Formula  Symmetry  Theory  Result
orthorhombic La-Ag-Ga compound LaAgGa$_{2}$  Cmcm  r²SCAN  La 5d electron count per atom (filled states) 2.3; band center ε_5d − E$_{F}$ of occupied La states -2.41 eV; La 4f electron count per atom (filled states) 0.2; band center ε_4f − E$_{F}$ of occupied La states -1.69 eV; Ag 4d electron count per atom (filled states) 9.7; band center ε_4d − E$_{F}$ of occupied Ag states -5.21 eV
Ca2LaCu2GaO7  Ima2  r2SCAN+U  Ga 4s electron count per atom (filled states) 0.5; centre of gravity of the occupied Ga 4s states with respect to the top of the valence band -5.80 eV; Ga 4p electron count per atom (filled states) 0.8; centre of gravity of the occupied Ga 4p states with respect to the top of the valence band -3.54 eV; O 2p electron count per atom (filled states) 5.1; centre of gravity of the occupied O 2p states with respect to the top of the valence band -2.48 eV
hexagonal LuPdAs (lutetium palladium arsenide)  P$\bar{6}$2m  r²SCAN  Lu 5d electron count per atom (filled states) 2.2; Lu 4f electron count per atom (filled states) 14; band center ε_4f − E$_{F}$ of occupied Lu states -5.46 eV; Pd 4d electron count per atom (filled states) 9.3; band center ε_4d − E$_{F}$ of occupied Pd states -3.50 eV; As 4s electron count per atom (filled states) 1.5
tetragonal Sr$_{2}$Mn$_{2}$OSe$_{2}$F$_{2}$  I4/mmm  r²SCAN  F 2p electron count per atom (filled states) 5.8; centre of gravity of the occupied F 2p states with respect to the top of the valence band -5.96 eV
monoclinic Zn-Ga-Sn compound ZnGa$_{3}$Sn  P2$_{1}$/m  r²SCAN  Zn 3d electron count per atom (filled states) 9.9; band center ε_3d − E$_{F}$ of occupied Zn states -7.84 eV; Ga 4s electron count per atom (filled states) 1.3; band center ε_4s − E$_{F}$ of occupied Ga states -5.95 eV; Ga 4p electron count per atom (filled states) 2.1; band center ε_4p − E$_{F}$ of occupied Ga states -3.70 eV
cubic Ba-Au-Al compound Ba$_{12}$Au$_{6}$Al  Im$\bar{3}$  r²SCAN  Ba 5p electron count per atom (filled states) 6.0; band center ε_5p − E$_{F}$ of occupied Ba states -14.41 eV; Au 5d electron count per atom (filled states) 9.8; band center ε_5d − E$_{F}$ of occupied Au states -4.67 eV; Al 3p electron count per atom (filled states) 3.5; band center ε_3p − E$_{F}$ of occupied Al states -0.51 eV
tetragonal K$_{2}$AgBr$_{4}$ (potassium silver bromide)  P4/mmm  r2SCAN+rVV10  K 3p electron count per atom (filled states) 6.0; centre of gravity of the occupied K 3p states with respect to the top of the valence band -12.67 eV; Ag 4d electron count per atom (filled states) 9.6; centre of gravity of the occupied Ag 4d states with respect to the top of the valence band -3.87 eV; Br 4p electron count per atom (filled states) 5.6; centre of gravity of the occupied Br 4p states with respect to the top of the valence band -2.02 eV
triclinic C$_{7}$H$_{8}$N$_{2}$O$_{3}$S  P$\bar{1}$  r2SCAN+rVV10  C 2p electron count per atom (filled states) 2.5; centre of gravity of the occupied C 2p states with respect to the top of the valence band -5.23 eV; H 1s electron count per atom (filled states) 0.7; centre of gravity of the occupied H 1s states with respect to the top of the valence band -5.61 eV; O 2p electron count per atom (filled states) 4.5; centre of gravity of the occupied O 2p states with respect to the top of the valence band -3.67 eV